tetragonal SrMg₂As₂ [I4/mmm] / PBEsol (remark: doubtful: the gap is so narrow that the bands may be inverted) / hole conductivity effective mass (directional harmonic mean): 0.383 m_0
trigonal RbKZn₂Sb₂ [P3̄m1] / r2SCAN / hole conductivity effective mass (directional harmonic mean): 0.123 m_0
trigonal CsYCdCl₆ [P312] / r2SCAN (remark: doubtful) / hole conductivity effective mass (directional harmonic mean): 7.184 m_0
monoclinic Ca₆S₅Te [C2/m] / PBEsol / hole conductivity effective mass (directional harmonic mean): 0.477 m_0 / G_VRH: 37.64 GPa / polycrystalline Young's modulus (Hill): 92.35 GPa / ν_VRH: 0.227 / polycrystalline longitudinal elastic wave velocity v_l: 5.884 km s⁻¹
monoclinic MgCdHgTe₃ [Cm] / HLE16 / hole conductivity effective mass (directional harmonic mean): 0.380 m_0
monoclinic Rb₂AuAgSe₂ [C2/m] / r2SCAN / hole conductivity effective mass (directional harmonic mean): 0.469 m_0
orthorhombic Al₂B₃N₄P [Imm2] / r2SCAN (remark: doubtful) / hole conductivity effective mass (directional harmonic mean): 0.413 m_0
monoclinic Au₄SnSiS₆ [Cm] / PBEsol / hole conductivity effective mass (directional harmonic mean): 0.644 m_0 / G_VRH: 6.59 GPa / polycrystalline Young's modulus (Hill): 16.81 GPa / ν_VRH: 0.275 / polycrystalline longitudinal elastic wave velocity v_l: 1.826 km s⁻¹